Simulation summary

HISS run on a Ga vacancy with added H near the interface of Al2SiO5 on GaN(0001), 3.5 Å into the GaN from interface 1, the Ga face, (0001), of GaN against Al2SiO5 (remark: one site in one model; the defect moves or rebonds away from this site; includes a wider rearrangement of the stack; the same calculation in HSE06 missed its lab check) finished: E(+2/-1) − EV, with EV of GaN = 1.95 eV
r²SCAN run on H_i near the interface of Al0.5Ga0.5N grown pseudomorphically on GaN(0001), Al0.5Ga0.5N/GaN(000-1) (N face) interface 2, 5.1 Å into the GaN, 1 N bonded at q = +1, 3 Ga bonded at q = -1 (remark: one site in one model; one charge is only metastable; its depth differs with its charge; the same calculation in HSE06 missed its lab check) finished: E(+1/0) − EV, with EV of GaN = 3.12 eV
HISS run on V_Ga near the interface of Al2O3 with the (0001) face of GaN, 0.8 Å inside GaN from interface 1, Al2O3/GaN on the (0001) Ga face (remark: one site in one model; a metastable level in HSE06; the defect moves or rebonds away from this site; includes a wider rearrangement of the stack; the same calculation in HSE06 missed its lab check) finished: E(+2/+1) − EV, with EV of GaN = 2.17 eV
TASK run on Ga_Si near the interface of the SiO2-capped polar faces of GaN, a-SiO2/GaN(000-1) N-face, interface 2, 2.0 Å into the a-SiO2, site bonded to 1 N and 3 O (remark: one site in one model; one charge is only metastable; involves a charge at which the stack's own anions bond to each other; the same calculation in HSE06 missed its lab check) finished: E(+1/0) − EV, with EV of GaN = -0.43 eV
HISS run on C_Ga near the interface of the Si3N4-capped polar faces of GaN, 0.5 Å inside GaN from interface 1, Si3N4/GaN on the (0001) Ga face (remark: one site in one model; a metastable level in HSE06; includes a wider rearrangement of the stack; the same calculation in HSE06 missed its lab check) finished: E(0/-1) − EV, with EV of GaN = 3.04 eV